Q: What does ωB97M-V//ωB97X-D3(BJ) give for gaseous PHF⁺ (cation of: fluorohydridophosphorus)?
A: The ground-state spin multiplicity is 1.

Task: estimate the ωB97M-V//PBE0-D3(BJ) result for gaseous Ru(Me-amd)2(CO)2 (Me-amd: N,N'-dimethylacetamidinate).
Answer: ground-state spin multiplicity 1

Q: What does ωB97M-V//PBE0-D3(BJ) give for gaseous TiI2?
A: The ground-state spin multiplicity is 3.

Q: What does ωB97M-V//PBE0-D3(BJ) give for gaseous MnEt(CO)5?
A: The ground-state spin multiplicity is 1.

Q: What does ωB97M-V//ωB97X-D3(BJ) give for gaseous OCH2CF3⁻ (anion of: 2,2,2-trifluoroethoxyl radical)?
A: The ground-state spin multiplicity is 1.

Task: estimate the ωB97M-V//PBE0-D3(BJ) result for gaseous IrHF4 (remark: spin-orbit coupling is treated only roughly; a ground state's spin is unsure).
Answer: ground-state spin multiplicity 3

Q: What does ωB97M-V//PBE0-D3(BJ) give for gaseous Ru(hfac)2(CO)2 (hfac: hexafluoroacetylacetonato)?
A: The ground-state spin multiplicity is 1.

Q: What does ωB97M-V//ωB97X-D3(BJ) give for gaseous RhCl (name: rhodium monochloride)?
A: The ground-state spin multiplicity is 3.